DFT results

| Formula | Case | Functional | Remark | Result |
|---|---|---|---|---|
| (101) surface of α-cristobalite SiO2 with a single-silanol density of 4.9 nm⁻² | Ir atom (in C8H12Ir; bonded to 4 C, and to 2 O of the surface) of the adsorbed product of the step O-H* + Ir(EtCp)(cod) → O-Ir(cod)* + EtCpH (cod = 1,5-cyclooctadiene), surface coverage 0.61 nm⁻² | PBEsol ΔSCF on r²SCAN+rVV10 geometries | not checked against measurements; the product may have lower forms; less sure for a transition metal in a compound | core-level Ir 4f7/2 binding-energy shift (relative to Ir bonded to 9 C in gaseous Ir(EtCp)(cod)) 0.17 eV |
| (2×2)-O_fcc/Ir(111) at θ_O = 0.25 | Ir atom (bonded to H and 9 C) of intact adsorbed (1,3-cyclohexadiene)(methylcyclopentadienyl)iridium, surface coverage 0.98 nm⁻² | RPBE ΔSCF on r²SCAN+rVV10 geometries | not checked against measurements; less sure for a transition metal in a compound | core-level Ir 4f7/2 binding-energy shift (relative to Ir bonded to 9 C in gaseous Ir(MeCp)(chd), after adding the adsorbate-free surface's work function) 0.81 eV |
| β-Si3N4(0001) with 6.0 NH2 and 6.0 NH per nm² | Ir atom (in C10H14IrO4; bonded to 4 O, and to 2 N of the surface) of the adsorbed product of the step N-H* + Ir(acac)3 → N-Ir(acac)2* + Hacac, coverage 0.67 per nm² | HSE06 ΔSCF on r²SCAN+rVV10 geometries | not checked against measurements; the product may have lower forms; less sure for a transition metal in a compound | core-level Ir 4f7/2 binding-energy shift (relative to Ir bonded to 6 O in gaseous Ir(acac)3) -1.03 eV |
| gaseous (1,3-cyclohexadiene)(methylcyclopentadienyl)iridium (Ir(MeCp)(chd)) | Ir atom (bonded to 9 C), molecule in isolation | RPBE ΔSCF on r²SCAN+rVV10 geometries | its lab check passed, but lacked some of these elements; less sure for a transition metal in a compound | core-level Ir 4f7/2 binding-energy shift (relative to Ir bonded to 6 O in gaseous Ir(acac)3) -0.54 eV |